| formula | symmetry | theory | remark | result |
|---|---|---|---|---|
| cubic Rb2SnCl6(111)/rhombohedral RbHoSe2(0001) | - | r2SCAN+rVV10 | - | work of separation 0.315 J/m²; shortest distance across 3.19 Å; interface dipole 2.64 eV |
| P41212 TeO2(101) on C2/c SnNb2O6(001) | - | r2SCAN+rVV10 | - | work of separation 0.676 J/m²; shortest distance across 1.97 Å; interface dipole -1.06 eV |
| orthorhombic BaI2(100)/cubic LaAlO3(100) | - | r2SCAN+rVV10 | - | work of separation 0.734 J/m²; shortest distance across 2.37 Å; interface dipole 1.18 eV |
| F-43m TiPtGe(100) on P42/nmc ZrO2(001) | - | r2SCAN+rVV10 with HSE06 band edges | - | valence offset (film less substrate) 4.50 eV; conduction offset (film less substrate) 0.314 eV |
| Nowotny–Juza LiZnN(110)/cubic Si(110), coincidence cell 2 | - | r2SCAN+rVV10 | - | work of separation 2.17 J/m²; shortest distance across 1.76 Å; interface dipole -2.22 eV |
| 1L-ZrSe2 on a Rh(100) electrode | - | r2SCAN+rVV10 with HSE06 band edges | this method failed a lab check: a barrier's change between two contacts, against spectra | electron barrier 0.385 eV; hole barrier 0.658 eV |
| P-3m1 BaMg2P2(0001) on I222 Ag2BaSnSe4(100) | - | r2SCAN+rVV10 | - | work of separation 0.483 J/m²; shortest distance across 2.49 Å; interface dipole -0.964 eV |
| As4Mo5 | I4/m, no. 87 | DFT-r2SCAN | - | density 8.49 g/cm³; energy above competing phases -74 meV/atom; cohesive energy 4.72 eV/atom; states at Fermi level 0.41 per eV per atom |
| cubic K2PdCl6(100)/orthorhombic BeSiN2(010) | - | r2SCAN+rVV10 | - | work of separation 0.369 J/m²; shortest distance across 2.29 Å; interface dipole -1.61 eV |
| P-3m1 Sb2Te(0001) on P21/m ZrSe3(001) | - | r2SCAN+rVV10 with HSE06 band edges | this method failed a lab check: a barrier's change between two metals on one substrate | electron barrier 0.258 eV; hole barrier 0.689 eV |
| body-centered cubic Nb(110)/tetragonal ZnGa2Se4(100) | - | r2SCAN+rVV10 | - | shortest distance across 2.55 Å; interface dipole -0.939 eV |
| cubic NbN(100)/rhombohedral RbSmSe2(10-14) | - | r2SCAN+rVV10 | - | shortest distance across 2.41 Å; interface dipole 0.0906 eV |